Crystal; System; Functional; Remark; Result
W_5 cluster on monolayer MoTe2; most favorable stacked or standing-up configuration; r²SCAN+rVV10; -; "shortest W-W distance in the cluster 2.33 Å; minimum distance to surface Te atoms 2.79 Å; net atomic charge summed over the cluster, Bader method 0.82 e; net spin magnetization of the cluster by Hirshfeld partitioning 0.8 Bohr magnetons; cluster–support adhesion energy, E_adh (gas-phase cluster fixed in the adsorbed geometry as reference, positive for binding) 4.27 eV"
2-atom W nanocluster on a single-layer 1T-HfS2 nanosheet; most favorable lying-down configuration; r²SCAN+rVV10; -; "shortest W-W distance in the cluster 2.30 Å; minimum distance to surface S atoms 2.30 Å; net atomic charge summed over the cluster, Bader method 1.20 e; net spin magnetization of the cluster by Hirshfeld partitioning 0.0 Bohr magnetons; cluster–support adhesion energy, E_adh (gas-phase cluster fixed in the adsorbed geometry as reference, positive for binding) 4.42 eV"
adsorbed tungsten cluster of 2 atoms on clean MgO(100); most favorable lying-down configuration; r²SCAN+rVV10; -; "shortest W-W distance in the cluster 2.19 Å; minimum distance to surface O atoms 2.05 Å; net atomic charge summed over the cluster, Bader method -0.25 e; net spin magnetization of the cluster by Hirshfeld partitioning 0.0 Bohr magnetons; cluster–support adhesion energy, E_adh (gas-phase cluster fixed in the adsorbed geometry as reference, positive for binding) 2.68 eV"
a 3-atom W cluster on bare GaAs(110); lowest form found, including any reaction with the surface; r²SCAN+rVV10; it reacts with the surface, and a lower structure may well be missing; "shortest W-W distance in the cluster 2.38 Å; minimum distance to surface As atoms 2.47 Å; net atomic charge summed over the cluster, Bader method 1.32 e; net spin magnetization of the cluster by Hirshfeld partitioning 0.0 Bohr magnetons; cluster–support adhesion energy, E_adh (gas-phase cluster fixed in the adsorbed geometry as reference, positive for binding) 10.03 eV"